We ran r2SCAN meta-GGA on Np₂N in #164 and found that its volume is 14.4 Å³/atom.
We ran r2SCAN meta-GGA on Nb14VPt in P4/mmm and found that its DOS at the Fermi level is 0.89 per eV per atom.
When CaIrVO₆ in #15 is calculated with r2SCAN meta-GGA, the E_hull is 123 meV/atom, the atomization energy per atom is 5.47 eV atom⁻¹, the theoretical density is 5.68 g/cm3 and the spin-orbit-corrected formation energy per atom is -2.046 eV atom⁻¹.
When Ni₂Pt₅B₄ in #12 is calculated with r2SCAN meta-GGA, the stiffness coefficient c46 is -7.8 GPa.
When La6CoIr2 in P21/c is calculated with r2SCAN meta-GGA, the volume is 30.0 Å³/atom.
When Hf2Pt4Zn3 in C2/m is calculated with r2SCAN meta-GGA, the reflectance (λ = 450 nm) is 47 %, the reflectance (λ = 550 nm) is 53 %, the reflectance (λ = 633 nm) is 58 % and the reflectance (λ = 650 nm) is 57 %.
We ran r2SCAN meta-GGA on CsGd₂Cu₃S₅ in #63 and found that its formation energy from the elements is -1.43 eV atom⁻¹.
When LaPtSb in #186 is calculated with r²SCAN+rVV10, the lanthanum electric field gradient (Vzz) is -0.43 ×10²¹ V/m², the asymmetry parameter of the electric field gradient at La is 0.00, the La quadrupolar coupling magnitude is 2.16 MHz, the highest-frequency La NQR line is 0.462 MHz, the antimony electric field gradient (Vzz) is -11.5 ×10²¹ V/m² and the asymmetry parameter of the electric field gradient at Sb is 0.00.
When Ti₂Cu₃Ga₃ in #47 is calculated with r2SCAN meta-GGA, the 4p orbital population per Ga atom (occupied states) is 2.5 and the occupied Ga 4p band centre relative to EF is -3.35 eV.
We ran r2SCAN meta-GGA on VW₃Cr₂B₄ in #38 and found that its volume is 10.3 Å³/atom.
We ran r2SCAN meta-GGA on Ca₃Ga₂Sn₄ in #12 and found that its stiffness coefficient c46 is 6.7 GPa.
We ran r2SCAN meta-GGA on CoIr₅ in #189 and found that its volume dependence of the magnetic moment, ∂ln m/∂ln V is 1.16 and its bulk modulus is 338 GPa.